{"compound": "LaPt2B", "space_group": "P6_222", "method": "r²SCAN+rVV10", "calculated band gap [eV]": 0.00}
{"compound": "SbSI", "space_group": "Pnma", "method": "HSE06+D3", "calculated direct band gap [eV]": 2.32, "crystallographic density D_x [g cm⁻³]": 5.59, "signed distance to the hull of all other phases (positive above) [meV per atom]": -47, "experiment": "smallest direct gap = 1.88 eV (paraelectric, along c, 298 K, E parallel to c, absorption edge), density = 5.33 g/cm³ (308 K, X-ray)"}
{"compound": "ThAl2", "space_group": "P6/mmm", "method": "r²SCAN+rVV10", "crystallographic density D_x [g cm⁻³]": 6.80, "signed distance to the hull of all other phases (positive above) [meV per atom]": -56, "crystal binding energy relative to isolated atoms [eV per atom]": 5.10, "density of states at the Fermi energy [per eV per atom]": 0.16, "experiment": "density = 6.822 g/cm³ (X-ray density)"}
{"compound": "Pd2TlIn", "space_group": "Fm-3m", "method": "r²SCAN, from the optical spectrum", "Drude plasma energy ħω_p [eV]": 6.94}
{"compound": "Li3MnOF3", "space_group": "P4/nmm", "method": "r²SCAN+U", "V/N [Å³/atom]": 9.1}
{"compound": "BiTeAt", "space_group": "P-3m1", "method": "HSE06 with spin-orbit coupling", "E_g (HSE06+SOC) [eV]": 0.15, "E_inv (HSE06, negative for inverted bands) [eV]": -0.34, "topologically nontrivial band gap calculated with HSE06 [eV]": 0.15}
{"compound": "RbBa2AgO4", "space_group": "I4/mmm", "method": "r²SCAN+rVV10", "heat of formation [eV per atom]": -1.86}
{"compound": "CaPt2P2", "space_group": "I4/mmm", "method": "DFT-r2SCAN", "heat of formation [eV per atom]": -0.83}